First-principles data

Q: What does r²SCAN+rVV10 give for the tetragonal TiAl(110)/orthorhombic HfSi2(010) interface?
A: The work of separation per unit area is 3.49 J m-2, the smallest cross-interface atomic separation is 2.51 Å and the work function difference (TiAl minus HfSi2) is -1.32 eV.

Q: What does dielectric-dependent PBE0 give for a GaN channel with an a-Al0.8Ta0.2O1.7 dielectric (remark: a learned potential made the glass)?
A: The calculated insulator band gap is 7.099 eV.